First-principles data

Within r2SCAN, Al₁₀Mn₂Sc (Cmcm) is found to have a DOS(EF) of 0.41 per eV per atom.

CoK₂O₃ (Cmcm) was studied in r2SCAN + spin-orbit coupling, where its MAE per unit volume equals 0.16 MJ/m³ and its magnetocrystalline anisotropy energy equals 0.090 meV per magnetic atom.

VSrCs₂I₆ (Fm3̄m) was studied in r2SCAN+U+rVV10, where its energy offset ΔE to the next same-spin valence band equals 0.02 eV.

Within r2SCAN+rVV10, GeP (R3̄m) is found to have a C_abs/V of a small sphere in water (400–700 nm) of 3.0 μm²/μm³ and a C_abs/V of a small sphere in water (700–1350 nm) of 0.07 μm²/μm³.

Within r2SCAN, Co₉Nb₂Hf (R3̄m) is found to have a Hf-site μ_spin magnitude (incl. SOC) of 0.32 Bohr magnetons, a Co-site μ_spin magnitude (incl. SOC) of 1.69 Bohr magnetons and a net spin magnetisation including spin-orbit coupling of 13.63 μB per formula unit.

Pd₂NiCoAs₂ (Ibam) was studied in r2SCAN, where its n(Co 3d) per atom summed over filled states equals 8.0, its DOS-weighted average of E − EF over occupied Co 3d states equals -2.20 eV, its n(Ni 3d) per atom summed over filled states equals 8.9, its DOS-weighted average of E − EF over occupied Ni 3d states equals -2.59 eV, its n(Pd 4d) per atom summed over filled states equals 9.2 and its DOS-weighted average of E − EF over occupied Pd 4d states equals -3.51 eV.

Pt₄RhNb (Cmmm) was studied in r2SCAN, where its volume equals 15.3 Å³/atom.

Within r2SCAN, SnAg₁₄Ge (Amm2) is found to have a formation enthalpy of 0.05 eV atom⁻¹.

Within r2SCAN+U, CoNi₃Cs₂F₁₂ (C2/m) is found to have a saturation magnetisation μ_0M_s of 0.044 T and a spin polarization at the Fermi level of 100 %.

Within r2SCAN shifted to the HSE06 gap, PaFrB₂O₆ (Pmn2₁) is found to have a refractive index at 589 nm for light polarized along a of 1.70, a refractive index along the b axis at 589 nm of 1.72 and a refractive index along the c axis at 589 nm of 1.73.

PaBe₂Cs₃O₆ (P3̄m1) was studied in r2SCAN, where its splitting of the top two valence bands equals 0.28 eV.

BaRhO3 (P63/mmc) was studied in r2SCAN, where its volume dependence of the magnetic moment, ∂ln m/∂ln V equals 0.27 and its inverse volume compressibility equals 91.5 GPa.